Computed values

When the (100) surface of CaMgIn (space group P4/nmm) (13.3 Å film) is calculated with HISS (remark: doubtful), the density of states within about 0.2 eV of the Fermi level is 0.390 states/eV per atom.
We ran DFT (LDA) on tetragonal BaCaTe4 (space group P4/nbm) (remark: doubtful: it includes the strain energy of another functional's geometry) and found that its formation energy is -1.17 eV per atom.
We ran DFT-PBEsol on a neutral Zn vacancy (site 4 of 5) in Cd5Zn5S8Se2 (space group Cm) (40-atom cell) (remark: doubtful) and found that its net spin moment of the cell is 0.453 μB and its largest spin moment on one atom is 0.054 μB.
When a neutral silicon-site vacancy (8-fold site) in orthorhombic Ca2ScPt4Si3 (space group C222) (30-atom cell) is calculated with r²SCAN-L, the density of states within about 0.4 eV of the Fermi level is 0.565 states/eV per atom.
When a neutral Mn vacancy in MnPt7 (space group I4/mmm) (32-atom cell) is calculated with DFT-PBEsol (remark: doubtful), the net spin moment of the cell is 5.06 μB.
We ran DFT-HSE06 on Na3AuCo4O8 (space group Imm2) and found that its volume is 10.1 Å³ per atom.
When the (010) surface of La4Br5Cl (space group C2/m) (8.0 Å film) is calculated with TM, the work function is 2.64 eV.
We ran DFT-PBEsol on a neutral P vacancy (next to 4 B) in AlB2P3 (space group Pmm2) (48-atom cell) and found that its theoretical gap between filled and empty levels is 0.000 eV.